Computed values

formula; symmetry; case; theory; remark; result; experiment
yttrium indium sulfide (YInS3); Cmc21; keeping the ScInS3 lattice; HSE06+D3(BJ); without LO-TO splitting; top zone-centre optical mode 411 cm^-1; -
Mn6Se4TeS; Cm; -; DFT-HSE06; doubtful: it includes the strain energy of another functional's geometry; E_form -0.98 eV/atom; -
MnCo4Tl2In intermetallic; Pmmm; -; DFT-r2SCAN; "doubtful; without LO-TO splitting"; top zone-centre optical mode 225 cm^-1; -
CaCdNH; P63mc; -; DFT (LDA); -; hole effective mass m_h* harmonically averaged over directions 0.815 m0; -
YScTa intermetallic; I4mm; -; DFT-r2SCAN; -; "ρ_0λ within the basal plane 13.99 10⁻¹⁶ Ω m²; ρ_0λ along c 23.08 10⁻¹⁶ Ω m²"; -
calcium cadmium tin phosphide (CaCdSn2P4); I-4; -; r2SCAN+D3(BJ)-ATM; -; minimum optical phonon frequency ω_min at the Γ point (imaginary modes negative) 61.73 cm^-1; -
alpha-B; -; (0001) biaxial strain, ε = +1.2%; DFT-HSE06; -; computed min. direct gap 2.750 eV; B (amorphous): smallest direct gap 1.38 eV (film, from spectral dependence of imaginary permittivity, optical constants)
LaSnN; P4/nmm; on the lattice of LaSnO; MS2; -; mean density of states in a window of roughly ±0.2 eV centred on E_F 0.861 states/eV per atom; -